Computed values

Formula  Space group  Case  Method  EA [eV]
trigonal MoSeTe  P-3m1  atomically thin sheet, 4 layers thick  vdW-DF-cx  3.74